Task: estimate the r2SCAN result for BaCa3MgTe5 (Cm).
Answer: hole conductivity effective mass (directional harmonic mean) 0.382 m_e, VRH shear modulus G 20.76 GPa, isotropic Young's modulus in the Voigt–Reuss–Hill (VRH) scheme 51.95 GPa, Poisson's ratio (Voigt–Reuss–Hill average) 0.251 and polycrystalline P-wave velocity 3.701 km/s

Task: estimate the PBEsol result for Ca2SiO4 (Pbam).
Answer: hole conductivity effective mass (directional harmonic mean) 1.864 m_e, VRH shear modulus G 85.52 GPa, isotropic Young's modulus in the Voigt–Reuss–Hill (VRH) scheme 215.4 GPa, Poisson's ratio (Voigt–Reuss–Hill average) 0.259 and polycrystalline P-wave velocity 8.399 km/s
As measured, Ca2SiO4 (phase not stated) has a Young's modulus of 140 GPa.

Q: What does PBEsol give for RbAuS2 (P4/mbm) (remark: doubtful)?
A: The hole conductivity effective mass (directional harmonic mean) is 7.373 m_e.

Task: estimate the PBEsol result for monoclinic ordered Mg0.6Zn0.4O (C2/m) (remark: doubtful).
Answer: hole conductivity effective mass (directional harmonic mean) 0.968 m_e

Q: What does PBEsol give for orthorhombic YAgSSe (Cmm2)?
A: The hole conductivity effective mass (directional harmonic mean) is 0.548 m_e, the VRH shear modulus G is 30.29 GPa, the isotropic Young's modulus in the Voigt–Reuss–Hill (VRH) scheme is 78.50 GPa, the Poisson's ratio (Voigt–Reuss–Hill average) is 0.296 and the polycrystalline P-wave velocity is 4.257 km/s.

Q: What does HSE06 give for monoclinic Sr6Te2S3Se (C2)?
A: The hole conductivity effective mass (directional harmonic mean) is 0.485 m_e and the formation energy referenced to the C2/m phases of Sr6S5Se and Sr6Te5Se is 38.95 meV atom⁻¹.

Task: estimate the PBEsol result for monoclinic Sr2Sc2O5 (C2/m).
Answer: hole conductivity effective mass (directional harmonic mean) 1.391 m_e, VRH shear modulus G 44.31 GPa, isotropic Young's modulus in the Voigt–Reuss–Hill (VRH) scheme 113.4 GPa, Poisson's ratio (Voigt–Reuss–Hill average) 0.280 and polycrystalline P-wave velocity 5.740 km/s

Task: estimate the r2SCAN result for orthorhombic MgSnPbTe3 (Imm2).
Answer: hole conductivity effective mass (directional harmonic mean) 0.138 m_e

Q: What does PBEsol give for triclinic Ba2CaB2Se5S (P1)?
A: The hole conductivity effective mass (directional harmonic mean) is 0.592 m_e, the VRH shear modulus G is 14.12 GPa, the isotropic Young's modulus in the Voigt–Reuss–Hill (VRH) scheme is 37.61 GPa, the highest Γ-point phonon frequency of the simulation cell is 814.9 cm^-1, the formation energy referenced to the C2/m phases of Ba2CaB2S6 and Ba2CaB2Se6 is 1.359 meV atom⁻¹ and the Poisson's ratio (Voigt–Reuss–Hill average) is 0.332.

Task: estimate the r2SCAN result for rhombohedral RaBaSe2 (R-3m) (remark: doubtful: two programs disagree under PBEsol).
Answer: hole conductivity effective mass (directional harmonic mean) 0.533 m_e

Q: What does r2SCAN give for orthorhombic MgCd2Hg2S5 (Imm2)?
A: The hole conductivity effective mass (directional harmonic mean) is 0.362 m_e.

Task: estimate the mBEEF result for tetragonal CaZnTa2N2O4 (I-42m).
Answer: hole conductivity effective mass (directional harmonic mean) 0.393 m_e